Q: What does ωB97M-V//ωB97X-D3(BJ) give for gaseous Fe(CO)3(OH2) (name: aquatricarbonyliron) (remark: a ground state's spin is unsure)?
A: The Fe 3d character of the excess-electron orbital in the fragmented anion is 43 %, the C 2p character of the excess-electron orbital in the fragmented anion is 30 %, the O 2p character of the excess-electron orbital in the fragmented anion is 19 %, the fraction of the fragmented anion's excess-electron orbital lying outside the occupied free-atom shells is 5 % and the spatial extent (rms radius) of the excess-electron orbital in the fragmented anion is 1.7 Å.